Calculations on Gd2W2O9 (space group P-1) with r²SCAN yield an O 2p orbital occupancy per atom of 4.8 and a normalized first moment of the occupied O 2p projected density of states about the VBM of -2.38 eV.